Calculated properties

We ran hybrid DFT (HSE06) on Mg_S point defect in suspended monolayer 2H-WS₂ (remark: such values missed their lab check) and found that its (0/-) level relative to the valence band maximum is 2.00 eV, its (0/-) level's depth below the conduction band minimum is 0.36 eV and its position of the 0/-1 defect transition level relative to E_vac is -4.12 eV.
We ran hybrid DFT (HSE06) on Sb on Sn's site next to Zn on Sn's site in rutile SnO2 in P42/mnm (charge 0, spin 1/2, about Cs symmetry, nucleus: Sn with 6 O at 2.06 to 2.08 Å, 4.8 Å from the atom with the most spin, mean of 2 alike) and found that its atomic spin population (Voronoi partitioning) is 0.000 electrons.
We ran HSE06 on r²SCAN geometries on a Ga atom (bonded to 4 O; 3.14 Å from the defect) at interstitial H (charge -1; as H on metal; nearest metals Ga at 1.6 Å, Ga at 1.8 Å, Ga at 2.9 Å, Ga at 3.1 Å and In at 3.2 Å) in amorphous In-Ga oxide (In:Ga = 1:2) (remark: such values missed their lab check; a learned potential made the glass; usually not the lowest form at this charge; includes a lasting rearrangement of the glass) and found that its ⁷¹Ga NMR quadrupolar coupling parameter C_Q is 11.4 MHz.
When the aqueous conversion of [Hf(C7H5O2)(OH)3(H2O)2] (distorted pentagonal bipyramidal, singlet, ligand bound by 2 carboxyl O) to [Hf(C7H5O2)(OH)3(H2O)3] (capped octahedral, singlet, ligand bound by 1 carboxyl O) (balanced by liquid water; ligand, in any protonation state: benzoate) is calculated with LC-ωPBE-D3(BJ)/SMD//B3LYP-D4 with no outer waters (remark: not checked against measurements), the standard Gibbs energy change at 25 °C is 21.1 kJ/mol.
When gaseous BMe2(SiMe3) (name: dimethyl(trimethylsilyl)borane) is calculated with binary-encounter-Bethe (BEB) theory on Hartree-Fock orbitals with an ωB97M-V threshold (remark: this method missed its lab check), the peak electron-impact total ionization cross section (TICS) is 20.1 Å².
When gaseous SbCl2(OtBu) (name: (tert-butoxo)dichloroantimony) is calculated with binary-encounter-Bethe (BEB) theory on G0W0 levels//ωB97X-D3(BJ) (remark: this method missed its lab check), the peak electron-impact total ionization cross section (TICS) is 24.3 Å².
When the reaction AlH3(N(CH3)3)* → AlH3* + N(CH3)3* on Al/Ir-terminated IrAl(110) precovered with 2.9 CH2CHCH2 per nm² (1.02 nm² cell) is calculated with rev-vdW-DF2 (remark: this method missed its lab check on clean surfaces' barriers; a bond is so stretched that an adsorbate may be little more than its pieces; the barrier may be far too high, as the path may not begin at the reactant's lowest pose; only an estimate, as no saddle converged), the forward activation barrier from the adsorbed reactant is 0.72 eV.
We ran DFT (PBEsol) on anti-site disordering in orthorhombic titanium monosilicide in Pnma, orthorhombic (long-range order parameter S = 0.50 (S = 1 fully ordered, S = 0 fully random), ferromagnetic starting moments) (remark: the lattice partly rebuilt itself on relaxing; a cell changed shape, which a film might not allow; relaxed without spin) and found that its typical spacing from one silicon atom to the closest other silicon atom is 2.44 Å, its typical interatomic distance from silicon to the closest titanium atom is 2.52 Å and its typical spacing from one titanium atom to the closest other titanium atom is 2.79 Å.